crystal & case & theory & B 2p share of the extra electron's orbital in the fragmented anion [%] & B 2s share of the extra electron's orbital in the fragmented anion [%] & H 1s share of the extra electron's orbital in the fragmented anion [%] & O 2p share of the extra electron's orbital in the fragmented anion [%] & share of the extra electron's orbital in the fragmented anion that lies outside the free atoms' occupied shells [%] & root-mean-square radius of the extra electron's orbital in the fragmented anion [Å] \\
\hline
gaseous BMe2(OH2) & name: aquadimethylboron & ωB97M-V//ωB97X-D3(BJ) & 42 & 20 & 15 & 6 & 11 & 2.0 \\